First-principles data

| Compound | Case | Method | new N-C bond length in the product [Å] | new H-C bond length in the product [Å] |
|---|---|---|---|---|
| diamond (110) (H-terminated apart from the reacting site) | reaction NH3(g) → NH2* + H* (dissociative adsorption) at two bonded surface atoms (bare C and bare C), 1.07 nm² cell | r²SCAN+rVV10 | 1.48 | 1.09 |